Simulation summary

Q: What does hybrid DFT (HSE06) give for Al3BNP3 [P1, #1]?
A: The calculated band gap is 0.97 eV.

Q: What does HSE03+SOC give for an atomically thin sheet of TiSnSe2Te2 [P2/m, #10] (thickness of 2 layers)?
A: The calculated band gap is 0.00 eV.

Q: What does SCAN+rVV10 give for the (010) surface plane of CdSiN2 [Pna2_1, #33] (10.0 Å thick film)?
A: The calculated band gap is 1.75 eV.

Task: estimate the vdW-DF3-opt1 result for BaMg6Ag4 [P-6m2, #187].
Answer: calculated band gap 0.00 eV